Simulation summary

| Formula | Space group | System | Functional | Computed Eg [eV] |
|---|---|---|---|---|
| monoclinic RbAgS3 | C2/c | (001)-oriented surface, d_slab = 3.5 Å | HISS | 3.55 |